Calculated properties

beta-Si<sub>3</sub>N<sub>4</sub>, P–H defect pair (P<sub>Si</sub>–H<sub>i</sub>), charge -2, C1 symmetry, local vibrational mode: the 2nd highest of 2, a bend or wag of H across its bond to N / r2SCAN / harmonic vibrational frequency: 1217 cm^-1 / harmonic LVM frequency for ¹⁵N instead of ¹⁴N at one nitrogen located 1.02 Å from the defect hydrogen: 1206 cm^-1
monoclinic Ga<sub>2</sub>O<sub>3</sub>, C–Zn defect pair (C<sub>O</sub>–Zn<sub>Ga</sub>), charge +3, at a 4-fold site of Ga and a 3-fold site of O, C1 symmetry, local vibrational mode: the highest of 3, mainly a stretch of O-C / r2SCAN (remark: its lab check passed, but had no case like this) / harmonic vibrational frequency: 1497 cm^-1 / ω<sub>harm</sub> (¹²C → ¹³C at the defect's C): 1454 cm^-1 / ω<sub>harm</sub> (¹⁶O→¹⁸O, one O at 1.27 Å from defect C): 1481 cm^-1
otherwise H-covered Si(110), band of the antisymmetric stretch of H bonded to two Si (one mode per cell) at the reacting site after the step SiH2CH3* → SiH* + CH4(g) (at two bonded surface atoms (Si-SiH2CH3 and Si-H)), 1.3 nm² cell / PBEsol (remark: the product may have lower forms) / harmonic frequency: 1555 cm^-1
hafnon (HfSiO<sub>4</sub>), N–H defect pair (N<sub>O</sub>–H<sub>i</sub>), charge 0, C1 symmetry, local vibrational mode: the 3rd highest of 3, a bend or wag of H across its bond to N, in a phonon gap / r2SCAN (remark: its lab check passed, but had no case like this) / harmonic vibrational frequency: 787 cm^-1 / harmonic vibrational frequency with the defect's ¹⁴N replaced by ¹⁵N: 784 cm^-1
gaseous TaClBr2, name: dibromochlorotantalum / ωB97X-D3(BJ) (remark: a ground state's spin is unsure) / harmonic wave number ν̃ of vibration 1 of 6 in order of increasing energy: 38 cm^-1 / harmonic wave number ν̃ of vibration 2 of 6 in order of increasing energy: 57 cm^-1 / harmonic wave number ν̃ of vibration 3 of 6 in order of increasing energy: 65 cm^-1 / harmonic wave number ν̃ of vibration 4 of 6 in order of increasing energy: 264 cm^-1 / harmonic wave number ν̃ of vibration 5 of 6 in order of increasing energy: 265 cm^-1 / harmonic wave number ν̃ of vibration 6 of 6 in order of increasing energy: 416 cm^-1
rock-salt MgO, interstitial H atom (H<sub>i</sub>), charge -1, Td symmetry, local vibrational mode: the only one, 3-fold degenerate / RPBE at r2SCAN's lattice / harmonic vibrational frequency: 1714 cm^-1
4H-SiC (space group P63mc), vacancy of Si next to interstitial H, 4H polytype, charge -3, Cs symmetry, local vibrational mode: the 2nd highest of 3 found about its light atoms, a bend or wag of H across its bond to C / RPBE at r2SCAN's lattice (remark: further local modes may be missing) / harmonic vibrational frequency: 1001 cm^-1
hydroxylated α-Al2O3(0001), with 15.3 bridging OH per nm², band of the bend of OH bonded to two Al and Hf (the lower in wavenumber of 2 such; 2 modes per cell) at the reacting site before the step O-HfCl3* + H2O → O-HfCl2(OH)* + HCl (earlier: HfCl4 binds at O-H and loses Cl as HCl), 1.4 nm² cell / r2SCAN+rVV10 (remark: such values missed their lab check in r2SCAN+rVV10; less sure, as it couples to atoms that were held) / intensity-weighted band centre (harmonic): 859 cm^-1 / harmonic wavenumber after deuteration (H → D): 672 cm^-1
gaseous BaF2⁺, doublet, cation of: barium difluoride / ωB97X-D3(BJ) / harmonic wave number ν̃ of vibration 1 of 3 in order of increasing energy: 216 cm^-1 / harmonic wave number ν̃ of vibration 2 of 3 in order of increasing energy: 346 cm^-1 / harmonic wave number ν̃ of vibration 3 of 3 in order of increasing energy: 477 cm^-1
cubic In<sub>2</sub>O<sub>3</sub>, interstitial H atom (H<sub>i</sub>), charge +1, C1 symmetry, local vibrational mode: the highest of 4, mainly a stretch of O-H / PBEsol at r2SCAN's lattice (remark: rough, as the stretch pulls hard on its neighbours) / harmonic vibrational frequency: 3012 cm^-1
monoclinic ZrO<sub>2</sub> (space group No. 14), Sc–H defect pair (Sc<sub>Zr</sub>–H<sub>i</sub>), charge 0, C1 symmetry, local vibrational mode: the 2nd highest of 3, a bend or wag of H across its bond to O / r2SCAN / harmonic vibrational frequency: 938 cm^-1 / ω<sub>harm</sub> (¹⁶O→¹⁸O, one O at 0.98 Å from defect H): 936 cm^-1
gaseous SiBr3⁺, singlet, cation of: tribromosilyl radical / ωB97X-D3(BJ) / harmonic wave number ν̃ of vibration 1 of 6 in order of increasing energy: 115 cm^-1 / harmonic wave number ν̃ of vibration 2 of 6 in order of increasing energy: 115 cm^-1 / harmonic wave number ν̃ of vibration 3 of 6 in order of increasing energy: 205 cm^-1 / harmonic wave number ν̃ of vibration 4 of 6 in order of increasing energy: 285 cm^-1 / harmonic wave number ν̃ of vibration 5 of 6 in order of increasing energy: 627 cm^-1 / harmonic wave number ν̃ of vibration 6 of 6 in order of increasing energy: 628 cm^-1
hydroxylated monoclinic HfO<sub>2</sub>(-111) slab carrying 2.3 bridging and 2.3 terminal OH groups per square nanometer, band of the bend of OH bonded to two Hf (mixed with the Hf-O stretch of OH bonded to two Hf; the 4th highest in wavenumber of 5 such; one mode per cell) at the reacting site after the step O-H* + HfBr4 → O-HfBr3* + HBr, A<sub>cell</sub> = 1.3 nm² / PBEsol (remark: such values missed their lab check in r2SCAN+rVV10; the product may have lower forms; less sure, as it couples to atoms that were held) / harmonic frequency: 597 cm^-1
bare Ge(100), with buckled dimers (p(2×2)), band of the Ge-Cl stretch of Cl bonded to Ge (one mode per cell) at the reacting site after the step HfCl4 → HfCl3* + Cl*, 1.3 nm² cell / rev-vdW-DF2 (remark: the product may have lower forms) / harmonic frequency: 343 cm^-1
alpha-quartz SiO<sub>2</sub>, C–C defect pair (C<sub>O</sub>–C<sub>Si</sub>), charge +2, C1 symmetry, local vibrational mode: the 2nd highest of 4, mainly a stretch of O-C / r2SCAN (remark: its lab check passed, but had no case like this) / harmonic vibrational frequency: 1554 cm^-1 / ω<sub>harm</sub> (both defect ¹²C → ¹³C): 1519 cm^-1 / ω<sub>harm</sub> (¹⁶O→¹⁸O, one O at 1.25 Å from defect C): 1520 cm^-1
clean AlAs(110), gain peak (mostly the As-H stretch of AsH bonded to Al and C) in the infrared difference spectrum (after less before, reacting groups only, field normal to the surface, 20 cm-1 line width) of the step AsH2C(CH3)3(g) → AsHC(CH3)3* + H* (at two bonded surface atoms (bare Al and bare As)), A<sub>cell</sub> = 1.4 nm² / r2SCAN+rVV10 (remark: the product may have lower forms) / harmonic frequency: 2163 cm^-1
2H-WSe<sub>2</sub>, O–vacancy defect pair (O<sub>Se</sub>–V<sub>W</sub>), 2H polytype, at the measured lattice, charge 0, Cs symmetry, local vibrational mode: the 3rd highest of 4 / PBEsol (remark: the ground state's spin is unsure; may lie within the host's longitudinal optical band) / harmonic vibrational frequency: 301 cm^-1
gaseous AlHCl⁻, singlet, anion of: chlorohydridoaluminium / ωB97X-D3(BJ) / harmonic wave number ν̃ of vibration 1 of 3 in order of increasing energy: 344 cm^-1 / harmonic wave number ν̃ of vibration 2 of 3 in order of increasing energy: 640 cm^-1 / harmonic wave number ν̃ of vibration 3 of 3 in order of increasing energy: 1467 cm^-1
(10-10) surface of AlN with one NH<sub>2</sub> group bonded to each outermost aluminum and one hydrogen atom to each outermost nitrogen, band of the skeletal bend at CH2 bonded to C and N (mixed with the antisymmetric Hf-N stretch of N bonded to two C and Hf; skeletal bend at N bonded to two C and Hf; one mode per cell) at the reacting site after the step N-H* + Hf(NEtMe)4 → N-Hf(NEtMe)3* + HNEtMe, A<sub>cell</sub> = 0.9 nm² / rev-vdW-DF2 (remark: the product may have lower forms) / harmonic frequency: 404 cm^-1
zinc-blende Si<sub>0.5</sub>Ge<sub>0.5</sub>, Ga–H defect pair (Ga<sub>Si</sub>–H<sub>i</sub>), an ordered alloy, charge 0, Cs symmetry, local vibrational mode: the 3rd highest of 4 found about its light atoms, mostly of atoms other than the defect's H, in a phonon gap / r2SCAN (remark: its lab check passed, but had no case like this) / harmonic vibrational frequency: 294 cm^-1 / harmonic frequency calculated in the 64-atom host supercell with one k-point: 296 cm^-1 / harmonic wavenumber with deuterium substituted for the hydrogen atom of the defect: 292 cm^-1
HfZrO4 (space group Pc), N on O's site next to a vacancy of O, polar orthorhombic phase, Hf and Zr in alternate (001) planes, charge +3, at a 3-fold site of O, C1 symmetry, local vibrational mode: the only one, mainly a stretch of O-N / RPBE at r2SCAN's lattice (remark: its lab check passed, but had no case like this; may lie within the host's longitudinal optical band) / harmonic vibrational frequency: 815 cm^-1
gaseous GaBr2, name: gallium dibromide / ωB97X-D3(BJ) / harmonic wave number ν̃ of vibration 1 of 3 in order of increasing energy: 80 cm^-1 / harmonic wave number ν̃ of vibration 2 of 3 in order of increasing energy: 267 cm^-1 / harmonic wave number ν̃ of vibration 3 of 3 in order of increasing energy: 329 cm^-1
2H-MoS<sub>2</sub> (space group No. 194), C–Ti defect pair (C<sub>S</sub>–Ti<sub>Mo</sub>), 2H polytype, at the measured lattice, charge -1, Cs symmetry, local vibrational mode: the 3rd highest of 3 / PBEsol (remark: may lie within the host's longitudinal optical band) / harmonic vibrational frequency: 499 cm^-1
gaseous PtI2, name: platinum diiodide / ωB97X-D3(BJ) / harmonic wave number ν̃ of vibration 1 of 4 in order of increasing energy: 27 cm^-1 / harmonic wave number ν̃ of vibration 2 of 4 in order of increasing energy: 28 cm^-1 / harmonic wave number ν̃ of vibration 3 of 4 in order of increasing energy: 195 cm^-1 / harmonic wave number ν̃ of vibration 4 of 4 in order of increasing energy: 264 cm^-1
gaseous CuO2⁺, quintet, rearranged, cation of: copper dioxide / ωB97X-D3(BJ) / harmonic wave number ν̃ of vibration 1 of 4 in order of increasing energy: 59 cm^-1 / harmonic wave number ν̃ of vibration 2 of 4 in order of increasing energy: 62 cm^-1 / harmonic wave number ν̃ of vibration 3 of 4 in order of increasing energy: 165 cm^-1 / harmonic wave number ν̃ of vibration 4 of 4 in order of increasing energy: 1720 cm^-1
gaseous GeClI, name: chloroiodogermylene / ωB97X-D3(BJ) / harmonic wave number ν̃ of vibration 1 of 3 in order of increasing energy: 123 cm^-1 / harmonic wave number ν̃ of vibration 2 of 3 in order of increasing energy: 260 cm^-1 / harmonic wave number ν̃ of vibration 3 of 3 in order of increasing energy: 409 cm^-1
gaseous GeI3⁻, singlet, anion of: triiodogermyl radical / ωB97X-D3(BJ) / harmonic wave number ν̃ of vibration 1 of 6 in order of increasing energy: 58 cm^-1 / harmonic wave number ν̃ of vibration 2 of 6 in order of increasing energy: 59 cm^-1 / harmonic wave number ν̃ of vibration 3 of 6 in order of increasing energy: 80 cm^-1 / harmonic wave number ν̃ of vibration 4 of 6 in order of increasing energy: 204 cm^-1 / harmonic wave number ν̃ of vibration 5 of 6 in order of increasing energy: 204 cm^-1 / harmonic wave number ν̃ of vibration 6 of 6 in order of increasing energy: 217 cm^-1
clean Si0.75Ge0.25(001)-2×1, band of the Si-Si stretch of SiH3 bonded to Si (mixed with the motion of the slab's own bonds; one mode per cell) at the reacting site after the step SiH4(g) → SiH3* + H* (at the two atoms of one dimer (bare Si and bare Si)), A<sub>cell</sub> = 2.4 nm² / PBEsol (remark: the product may have lower forms) / harmonic frequency: 453 cm^-1
InGaZnO<sub>4</sub> (space group No. 10), Al–Si defect pair (Al<sub>Ga</sub>–Si<sub>Ga</sub>), Ga and Zn ordered in rows, charge +1, C1 but nearly Cs symmetry, local vibrational mode: the 2nd highest of 6 / r2SCAN (remark: its lab check passed, but had no case like this) / harmonic vibrational frequency: 853 cm^-1 / harmonic wavenumber for ²⁸Si → ³⁰Si isotopic substitution at the Si atom of the defect: 841 cm^-1
fluorinated wurtzite ZnO(10-10), with 11.9 F per nm², band of the antisymmetric Zn-F stretch of F bonded to two Zn (mixed with the antisymmetric Zn-O stretch of O bonded to four Zn; the lower in wavenumber of 2 such; 4 modes per cell), A<sub>cell</sub> = 1.3 nm² / rev-vdW-DF2 (remark: such values missed their lab check in r2SCAN+rVV10; less sure, as it couples to atoms that were held) / intensity-weighted band centre (harmonic): 327 cm^-1
2×1 Si<sub>0.25</sub>Ge<sub>0.75</sub>(001) with an adlayer of hydrogen everywhere but the reacting site, band of the symmetric Ge-H stretch of GeH3 bonded to Si (2 modes per cell) at the reacting site after the step Ge2H6(g) → GeH3* + GeH3* (at the two atoms of one dimer (bare Si and bare Si)), A<sub>cell</sub> = 2.5 nm² / r2SCAN+rVV10 (remark: the product may have lower forms) / intensity-weighted band centre (harmonic): 2117 cm^-1 / 0→1 transition wavenumber (Morse oscillator estimate): 2039 cm^-1 / harmonic wavenumber after deuteration (H → D): 1500 cm^-1